Computed values

Within r2SCAN+rVV10, monolayer SnTe in the SnS structure (+2% uniaxial zigzag strain, no in-plane Poisson relaxation, optimization started from the polar phase) (remark: not checked against measurements) is found to have a σ_2D along the armchair direction (tensile > 0) of 0.33 N/m and a zigzag 2D stress σ_zig (positive = tensile) of 0.82 N/m.